Crystal & Space group & Case & Method & Result \\
\hline
antiperovskite OSnSr$_3$ & Pm$\bar{3}$m, cubic & +0.8% [001] uniaxial strain & PBEsol+D3 & strain energy 0.501 meV atom⁻¹; σ (uniaxial, tension positive) 0.767 GPa \\
BiNbO$_4$ & Cmc2$_1$, orthorhombic & +0.75% [010] uniaxial strain & SevenNet-0 (machine-learned potential) & strain energy 0.175 meV atom⁻¹; σ (uniaxial, tension positive) 0.506 GPa \\
Cs2ZnF5 & P4/mmm & -1% biaxial strain in the (001) plane & HSE06 & strain energy 0.343 meV atom⁻¹; ⟨σ$_∥$⟩ (tension positive) -0.324 GPa \\
Al$_3$As$_3$InP & Pmm2, orthorhombic & -3% [010] uniaxial strain & optB88-vdW & strain energy 7.257 meV atom⁻¹; σ (uniaxial, tension positive) -3.261 GPa \\
NaRbS$_2$Zn & C2/c, monoclinic & sheared by +3.6% between the [010] and [100] axes & r2SCAN+D3(BJ) & strain energy 1.520 meV atom⁻¹; shear stress τ 0.546 GPa \\
AsB$_2$N & P$\bar{4}$m2, tetragonal & +1.6% [001] uniaxial strain & optPBE-vdW & strain energy 2.941 meV atom⁻¹; σ (uniaxial, tension positive) 6.140 GPa \\
In$_2$O$_7$Ti$_2$ & C2/m, monoclinic & -1% biaxial strain parallel to (001) & r2SCAN & strain energy 1.865 meV atom⁻¹; ⟨σ$_∥$⟩ (tension positive) -2.198 GPa \\
Ca$_4$IrLa$_4$Ru & I4/mmm, tetragonal & +1% biaxial strain parallel to (001) & PET-OMat-S (machine-learned potential) & strain energy 1.862 meV atom⁻¹; ⟨σ$_∥$⟩ (tension positive) 0.813 GPa \\